Task: estimate the LDA result for HfO (P-62m) (-3% uniaxial strain along [11-20]).
Answer: DOS within ~0.2 eV of E<sub>F</sub> 0.028 states/eV per atom

Task: estimate the PBEsol result for Zr2IrSi2 (Immm) (remark: doubtful: the average over energy may be far from the value at the Fermi level itself, and can even change the other way).
Answer: DOS within ~0.2 eV of E<sub>F</sub> 0.556 states/eV per atom

Task: estimate the r²SCAN+rVV10 result for Sn<sub>3</sub>Se<sub>4</sub>Te<sub>2</sub> (Cm) (at 4.5 GPa).
Answer: DOS within ~0.2 eV of E<sub>F</sub> 0.332 states/eV per atom

Q: What does WC give for AgSnGe2Te4 (P2/m) (+1.5% uniaxial strain along [010])?
A: The DOS within ~0.2 eV of E<sub>F</sub> is 0.464 states/eV per atom.

Q: What does vdW-DF-cx give for Ni2Se3 (R-3m) (on the lattice of Pd2Se3)?
A: The DOS within ~0.2 eV of E<sub>F</sub> is 0.721 states/eV per atom.

Q: What does optB88-vdW give for rock-salt CdTe (Fm-3m)?
A: The DOS within ~0.2 eV of E<sub>F</sub> is 0.508 states/eV per atom and the ⟨v<sub>F</sub>⟩ is 5.581 10⁵ m/s.

Q: What does PBEsol+U+SOC give for Eu<sub>2</sub>BiSb<sub>2</sub> (Immm) (+2% uniaxial strain parallel to [010])?
A: The DOS within ~0.2 eV of E<sub>F</sub> is 0.472 states/eV per atom, the largest on-site spin moment is 6.694 Bohr magnetons and the maximum on-site orbital magnetic moment (absolute value) is 0.040 Bohr magnetons.

Q: What does HSE06 give for HfPdSb (P-62m) (ε<sub>biax</sub> = +1% in the (0001) plane)?
A: The DOS within ~0.2 eV of E<sub>F</sub> is 0.636 states/eV per atom.

Q: What does HSE06 give for NbMo<sub>2</sub>Se<sub>2</sub>Te<sub>4</sub> (P3m1)?
A: The DOS within ~0.2 eV of E<sub>F</sub> is 0.396 states/eV per atom.

Task: estimate the SOGGA result for Fe7Mn3 (P3m1) (+4.5% shear strain between [0001] and [11-20]).
Answer: DOS within ~0.2 eV of E<sub>F</sub> 1.248 states/eV per atom

Task: estimate the WC result for VHg (Pm-3m) (remark: not the ground state).
Answer: DOS within ~0.2 eV of E<sub>F</sub> 1.498 states/eV per atom, ⟨v<sub>F</sub>⟩ 2.658 10⁵ m/s, degree of spin polarisation around E<sub>F</sub> 18.55 % and largest on-site spin moment 1.688 Bohr magnetons

Task: estimate the rVV10 result for SnW<sub>2</sub>Se<sub>4</sub>Te<sub>2</sub> (P3m1).
Answer: DOS within ~0.2 eV of E<sub>F</sub> 0.247 states/eV per atom

Q: What does rMS-RPBEl give for EuC2 (C2/c)?
A: The DOS within ~0.2 eV of E<sub>F</sub> is 1.787 states/eV per atom, the degree of spin polarisation around E<sub>F</sub> is 93.83 % and the largest on-site spin moment is 6.450 Bohr magnetons.

Q: What does r2SCAN give for Sc2PdSi2 (C2/m) (remark: doubtful: the average over energy may be far from the value at the Fermi level itself, and can even change the other way)?
A: The DOS within ~0.2 eV of E<sub>F</sub> is 0.674 states/eV per atom.

Task: estimate the r2SCAN result for Nb<sub>4</sub>W<sub>2</sub>CoPt (R-3m).
Answer: DOS within ~0.2 eV of E<sub>F</sub> 0.823 states/eV per atom, degree of spin polarisation around E<sub>F</sub> -6.27 % and largest on-site spin moment 1.722 Bohr magnetons

Q: What does PBEsol give for SrPd<sub>5</sub>Ga<sub>2</sub> (Immm)?
A: The DOS within ~0.2 eV of E<sub>F</sub> is 0.300 states/eV per atom.

Q: What does PBEsol give for SnSi<sub>4</sub>C (Imm2) (ε<sub>biax</sub> = -3.6% in the (001) plane)?
A: The DOS within ~0.2 eV of E<sub>F</sub> is 0.251 states/eV per atom and the mean in-plane stress σ<sub>∥</sub> (positive = tensile) is -6.066 GPa.

Q: What does PBEsol give for ordered Hf<sub>2.5</sub>Zr<sub>0.5</sub>S (C2)?
A: The DOS within ~0.2 eV of E<sub>F</sub> is 0.629 states/eV per atom.

Task: estimate the r2SCAN result for Ag<sub>4</sub>Al<sub>5</sub> (P-1).
Answer: DOS within ~0.2 eV of E<sub>F</sub> 0.287 states/eV per atom

Q: What does r²SCAN+rVV10 give for CeCoSi (P4/nmm) (+0.75% uniaxial strain along [001])?
A: The DOS within ~0.2 eV of E<sub>F</sub> is 0.995 states/eV per atom, the degree of spin polarisation around E<sub>F</sub> is 81.22 % and the largest on-site spin moment is 0.687 Bohr magnetons.

Q: What does r2SCAN give for Fe<sub>5</sub>Co<sub>2</sub>Pd (I-4m2) (ε<sub>biax</sub> = +1.5% in the (001) plane)?
A: The DOS within ~0.2 eV of E<sub>F</sub> is 0.703 states/eV per atom, the degree of spin polarisation around E<sub>F</sub> is -65.04 % and the largest on-site spin moment is 2.930 Bohr magnetons.

Q: What does optPBE-vdW give for VTe2 (R3m) (at 1.5 GPa)?
A: The DOS within ~0.2 eV of E<sub>F</sub> is 0.428 states/eV per atom, the ⟨v<sub>F</sub>⟩ is 2.236 10⁵ m/s, the degree of spin polarisation around E<sub>F</sub> is -55.17 % and the largest on-site spin moment is 0.924 Bohr magnetons.

Task: estimate the HSE03 result for PdSi<sub>2</sub> (C2/m).
Answer: DOS within ~0.2 eV of E<sub>F</sub> 0.227 states/eV per atom

Task: estimate the AM05 result for MoPt<sub>2</sub> (Immm).
Answer: DOS within ~0.2 eV of E<sub>F</sub> 0.612 states/eV per atom and ⟨v<sub>F</sub>⟩ 5.340 10⁵ m/s